Calculated properties

1. HfTeS (P3m1, No. 156): HSE06 calculated band gap 0.5 eV
2. MnFe2Co3 (P-3m1), double counting: fixed, kelvin: 1200: PBEsol+DMFT at 1200 K with a fixed double counting, paramagnetic paramagnet's gap by DMFT 0.0 eV, paramagnet's largest lasting local moment along one axis by DMFT 3.2 μB, largest instantaneous local moment along one axis by DMFT 3.40 μB
3. ScNi₃B₂ (P6/mmm, No. 191): PBE calculated band gap 0.0 eV
4. NaCl-type MnN: r2SCAN+rVV10 volume 9 Å³ per atom
5. K₂PdSb₂ (Cmcm, No. 63): r2SCAN+rVV10 volume 32 Å³ per atom
6. RbTaS₃ (P6₃/mmc, No. 194): HSEsol density 4.75 g/cm³, energy above competing phases 68 meV/atom
7. K₂NaPuF₆ (Fm-3m, No. 225): r²SCAN volume 18 Å³ per atom
8. Hf₂Nb₃BC₄ (Cmcm, No. 63): r²SCAN volume 12 Å³ per atom
9. Rb2CrCl4 (I4/mmm): r2SCAN+U (remark: the magnetic order is undecided) net magnetic moment 0.6 μB per atom
10. Mn₃Bi₂ (Ibam, No. 72): r²SCAN self-consistent anisotropy field in r2SCAN 4.4 T, self-consistent magnetic hardness κ in r2SCAN 2.09, self-consistent bound on the energy product in r2SCAN 51 kJ/m³, magnetisation μ0M in r2SCAN 0.51 T
11. Si₂O₃Br₂ (P321, No. 150): rev-vdW-DF2 density 2.51 g/cm³, energy above competing phases 44 meV/atom
12. rock-salt LiF: DD-r2SCANH calculated band gap 15.9 eV [observed: band gap = 14.0 eV (rock-salt, approximate)]
13. Nd₅As₂Te (I4/mcm, No. 140): PBE density 7.36 g/cm³, energy above competing phases 64 meV/atom, states at Fermi level 1.09 per eV per atom
14. C₂PN₃Cl₄ (Cmcm, No. 63): r2SCAN+D4 lattice energy 86.3 kJ/mol
15. CaYB₈ (Cmmm, No. 65): PBE volume 10 Å³ per atom
16. CsAuO₂ (Immm, No. 71): DD-r2SCANH with spin-orbit coupling excess of the least direct gap over the band gap by DD-r2SCANH 0.47 eV